First-principles data

cubic CdO₂ (Pa3̄, #205) by r2SCANh -> computed bandgap energy 2.84 eV
CdAlSbSe (I2₁2₁2₁, #24) by DD-RSH-CAM with spin-orbit coupling -> computed bandgap energy 1.34 eV
Ba₄Ti₃O₁₀ (Fmm2, #42) by r2SCANh -> computed bandgap energy 3.62 eV
V₅Cr (Cmmm, #65) by DFT-r2SCAN -> computed bandgap energy 0.00 eV
Ag₂HgSiSe₄ (I4̄2m, #121) by DFT-HSE06 -> computed bandgap energy 0.94 eV
Ca3SnH2 (Cmcm) by DFT-r2SCAN -> computed bandgap energy 0.39 eV
ErO(OH) (P2₁/m, #11) by DFT-HSE06 (remark: 4f levels left out) -> computed bandgap energy 5.76 eV
NaSi2P3 (Cc) by r2SCAN+rVV10 -> computed bandgap energy 0.73 eV
spinel ZnFe₂O₄ (Fd3̄m, #227) by DFT-r2SCAN -> computed bandgap energy 1.31 eV; vs measured: band gap = 1.88 eV
YPdGa₂ (Cmcm, #63) by DFT-r2SCAN -> computed bandgap energy 0.00 eV
Cd(OH)Cl (P-3m1) by DD-r2SCANH with spin-orbit coupling -> computed bandgap energy 4.83 eV
CaCdZn₂Se₄ (I4̄2m, #121) by r2SCAN+rVV10 -> computed bandgap energy 1.86 eV